| formula | symmetry | case | functional | remark | density of states within about 0.2 eV of the Fermi level [states/eV per atom] |
|---|---|---|---|---|---|
| YAgAl | P-6m2 | (11-20) surface, 4.6 Å film | HSE | doubtful: the cells may differ in a second way, such as a distortion that only some of them made, so their differences needn't come from the stated change | 0.673 |